First-principles data

| formula | space group | method | result |
|---|---|---|---|
| SiAs | R-3m | r²SCAN+rVV10 | overall nucleus-to-nucleus thickness of the 2D sheet 4.46 Å; relaxation strain of the exfoliated layer 0.0 %; stacking period per layer in the parent crystal 7.79 Å; d_min (interlayer, atom to atom) 3.94 Å |
| Gd2SBr2 | R-3m | r²SCAN+rVV10 | overall nucleus-to-nucleus thickness of the 2D sheet 6.62 Å; relaxation strain of the exfoliated layer 0.0 %; stacking period per layer in the parent crystal 9.71 Å; d_min (interlayer, atom to atom) 3.86 Å |
| In2Sb2O5Cl2 | P-1 | r²SCAN+rVV10 | overall nucleus-to-nucleus thickness of the 2D sheet 7.27 Å; stacking period per layer in the parent crystal 8.18 Å; d_min (interlayer, atom to atom) 3.43 Å |
| CH5MnO4P | Pnma | r²SCAN+rVV10 | overall nucleus-to-nucleus thickness of the 2D sheet 7.85 Å; relaxation strain of the exfoliated layer 0.0 %; stacking period per layer in the parent crystal 8.49 Å; d_min (interlayer, atom to atom) 2.46 Å |
| AgAuBr2Cl2 | C2/c | r²SCAN+rVV10 | overall nucleus-to-nucleus thickness of the 2D sheet 3.30 Å; stacking period per layer in the parent crystal 5.70 Å; d_min (interlayer, atom to atom) 3.43 Å |
| CuMnFeTe3 | P2_1/m | r²SCAN+rVV10 | overall nucleus-to-nucleus thickness of the 2D sheet 3.84 Å; stacking period per layer in the parent crystal 6.86 Å; d_min (interlayer, atom to atom) 3.88 Å |
| Cu2MnTe3 | P2_1/m | r²SCAN+rVV10 | overall nucleus-to-nucleus thickness of the 2D sheet 3.64 Å; stacking period per layer in the parent crystal 6.66 Å; d_min (interlayer, atom to atom) 3.83 Å |
| C2H5ClZn | Pbca | r²SCAN+rVV10 | overall nucleus-to-nucleus thickness of the 2D sheet 10.36 Å; stacking period per layer in the parent crystal 10.63 Å; d_min (interlayer, atom to atom) 2.35 Å |
| LiNiCl4 | P-1 | r²SCAN+U+rVV10 | overall nucleus-to-nucleus thickness of the 2D sheet 2.67 Å; stacking period per layer in the parent crystal 5.59 Å; d_min (interlayer, atom to atom) 3.40 Å |
| NiPS3 | C2/m | r²SCAN+rVV10 | overall nucleus-to-nucleus thickness of the 2D sheet 3.07 Å; relaxation strain of the exfoliated layer 0.0 %; stacking period per layer in the parent crystal 6.34 Å; d_min (interlayer, atom to atom) 3.73 Å |
| BiSb3Te6 | Cm | r²SCAN+rVV10 | overall nucleus-to-nucleus thickness of the 2D sheet 7.45 Å; relaxation strain of the exfoliated layer -0.5 %; stacking period per layer in the parent crystal 10.37 Å; d_min (interlayer, atom to atom) 3.85 Å |
| Ta2PdSe4S2 | C2/m | r²SCAN+rVV10 | overall nucleus-to-nucleus thickness of the 2D sheet 3.86 Å; stacking period per layer in the parent crystal 6.16 Å; d_min (interlayer, atom to atom) 3.51 Å |
| NaAsBr4 | C2/c | r²SCAN+rVV10 | overall nucleus-to-nucleus thickness of the 2D sheet 5.91 Å; stacking period per layer in the parent crystal 7.73 Å; d_min (interlayer, atom to atom) 3.84 Å |
| Ba2P | P-3m1 | r²SCAN+rVV10 | overall nucleus-to-nucleus thickness of the 2D sheet 3.40 Å; relaxation strain of the exfoliated layer 0.0 %; stacking period per layer in the parent crystal 8.14 Å; d_min (interlayer, atom to atom) 5.42 Å |
| Nb3Cl8 | P-3m1 | r²SCAN+rVV10 | overall nucleus-to-nucleus thickness of the 2D sheet 3.49 Å; relaxation strain of the exfoliated layer 0.0 %; stacking period per layer in the parent crystal 6.13 Å; d_min (interlayer, atom to atom) 3.48 Å |
| Ge3As2P | C2/m | r²SCAN+rVV10 | overall nucleus-to-nucleus thickness of the 2D sheet 4.82 Å; stacking period per layer in the parent crystal 6.74 Å; d_min (interlayer, atom to atom) 3.50 Å |
| HfPoS | P3m1 | r²SCAN+rVV10 | overall nucleus-to-nucleus thickness of the 2D sheet 3.23 Å; relaxation strain of the exfoliated layer 0.3 %; stacking period per layer in the parent crystal 6.50 Å; d_min (interlayer, atom to atom) 3.92 Å |
| In2ZrF6 | C2/m | r²SCAN+rVV10 | overall nucleus-to-nucleus thickness of the 2D sheet 4.24 Å; stacking period per layer in the parent crystal 6.40 Å; d_min (interlayer, atom to atom) 3.37 Å |
| CoPdTe4 | C2/m | r²SCAN+rVV10 | overall nucleus-to-nucleus thickness of the 2D sheet 2.99 Å; stacking period per layer in the parent crystal 5.31 Å; d_min (interlayer, atom to atom) 3.39 Å |
| Pb2CdO2ICl | Cm | r²SCAN+rVV10 | overall nucleus-to-nucleus thickness of the 2D sheet 4.11 Å; stacking period per layer in the parent crystal 6.80 Å; d_min (interlayer, atom to atom) 3.72 Å |
| Re2O5(SO4)2 | Pbcm | r²SCAN+rVV10 | overall nucleus-to-nucleus thickness of the 2D sheet 7.08 Å; stacking period per layer in the parent crystal 7.06 Å; d_min (interlayer, atom to atom) 2.74 Å |
| Ba2Pd2Zn | R-3m | r²SCAN+rVV10 | overall nucleus-to-nucleus thickness of the 2D sheet 5.07 Å; relaxation strain of the exfoliated layer 0.6 %; stacking period per layer in the parent crystal 9.74 Å; d_min (interlayer, atom to atom) 4.59 Å |
| Ca(H2PO2)2 | C2/c | r²SCAN+rVV10 | overall nucleus-to-nucleus thickness of the 2D sheet 6.48 Å; stacking period per layer in the parent crystal 7.31 Å; d_min (interlayer, atom to atom) 2.29 Å |
| Cr2Se2ICl | Pmm2 | r²SCAN+rVV10 | overall nucleus-to-nucleus thickness of the 2D sheet 5.71 Å; stacking period per layer in the parent crystal 7.97 Å; d_min (interlayer, atom to atom) 3.86 Å |